{"compound": "TlGaO2Cl2", "space_group": "C2/c", "method": "r2SCAN+D3(BJ)", "average distance d_avg from Tl to the 6 nearest atoms [Å]": 2.398, "average distance d_avg from Ga to the 6 nearest atoms [Å]": 2.136}
{"compound": "ordered TlCl0.4Br0.6", "space_group": "C2/m", "method": "r2SCAN", "average distance d_avg from Tl to the 6 nearest atoms [Å]": 3.292}
{"compound": "potassium thallium indium bromide K2TlIn3Br6", "space_group": "C2", "method": "r2SCAN", "average distance d_avg from Tl to the 6 nearest atoms [Å]": 3.342, "average distance d_avg from In to the 6 nearest atoms [Å]": 3.326}
{"compound": "Fr2TlInI3Br", "space_group": "Pm", "method": "PBEsol", "average distance d_avg from Tl to the 6 nearest atoms [Å]": 3.459, "average distance d_avg from In to the 6 nearest atoms [Å]": 3.444}